DFT results

amorphous InGaZnO₄ with a low mass density of 5.24 g cm⁻³, Zn atom (neighbours O at 1.90 and 2.03 Å; H at 1.57 and 1.91 Å; nearest metal Ga at 3.01 Å; 1.57 Å from the defect) at an O vacancy holding two H (charge 0; as two H on metals; the missing O was bonded to 1 In, 1 Ga and 1 Zn; nearest metals Ga at 1.7 Å, Zn at 1.8 Å, In at 2.7 Å, Zn at 2.8 Å and In at 3.5 Å) | LAK on r2SCAN geometries (remark: such values missed their lab check; a learned potential made the glass; the sign means little, as η is near 1) | quadrupole coupling C_Q of ⁶⁷Zn 32.2 MHz | field-gradient asymmetry η 0.99